DFT results

Crystal; Symmetry; Method; Result; measured
C19H16N2O; P-1; r2SCAN+rVV10; formation energy -0.03 eV/atom; -
RhNi₂Cr; #123; r²SCAN; net magnetization 0.33 μB per atom; -
MgRuBi; P4/nmm; r²SCAN; "partial DOS of Ru 4d states at E_F per eV and Ru atom 0.87; partial DOS of Bi 6s states at E_F per eV and Bi atom 0.030; partial DOS of Bi 6p states at E_F per eV and Bi atom 0.54"; -
VP₄O₁₂; #15; r2SCAN+U; electron effective mass at 6° from the a axis 46 m₀; -
Sr2YMg9; R-3m; r²SCAN; formation energy -0.04 eV/atom; -
AgBa₆Se₂I₃; #12; r2SCAN+rVV10; "5p orbital population per I atom (occupied states) 5.7; barycentre of the filled part of the I 5p band referenced to the Fermi energy -5.40 eV"; -
Sn₃Ni₂Ca₃; #63; r²SCAN; "mean Bader effective charge Q_B of Ca 1.36 e; mean Bader effective charge Q_B of Ni -0.78 e; mean Bader effective charge Q_B of Sn -0.84 e"; -
ZnCuCaSi₂; #119; r²SCAN; "reflectivity (450 nm) 45 %; reflectivity (550 nm) 43 %; reflectivity (633 nm) 41 %; reflectivity (650 nm) 42 %"; -
IrTi; #38; r²SCAN; calculated E_gap 0.00 eV; IrTi (phase not stated): band gap = 0 eV (a metal, no gap)
Zn2AsCl; I-42d; r²SCAN; m_e* 0.18 m₀; -
V₂GaLaO₈; #164; r²SCAN; V/N 14.1 Å3/atom; -
InAg₂Sc₂; #127; r²SCAN; "volume-normalised absorption cross-section of a small spherical particle in water over 400–700 nm 20 μm²/μm³; volume-normalised absorption cross-section of a small spherical particle in water over 700–1350 nm 6.1 μm²/μm³"; -
NpYNa₂O₆; #14; r²SCAN; "average atomic basin volume of sodium from Bader analysis 8.5 Å³; average atomic basin volume of yttrium from Bader analysis 12.5 Å³; average atomic basin volume of neptunium from Bader analysis 13.1 Å³; average atomic basin volume of oxygen from Bader analysis 15.6 Å³"; -
P4O6S; P21/c; r2SCAN+rVV10; "minimum phosphorus–oxygen bond distance d_min 1.60 Å; minimum phosphorus–sulfur bond distance d_min 1.90 Å"; -
YAlSe3; Pm; r2SCAN+rVV10; "average atomic basin volume of yttrium from Bader analysis 15.8 Å³; average atomic basin volume of aluminum from Bader analysis 6.2 Å³; average atomic basin volume of selenium from Bader analysis 38.5 Å³"; -
Zn₈Mg₃Y₃; #71; r²SCAN; calculated E_gap 0.00 eV; -